DFT results

- Fe2GeSi (P4/mmm), interstitial Ne: r2SCAN change of the cell's net moment with one Ne atom added 1.91 μB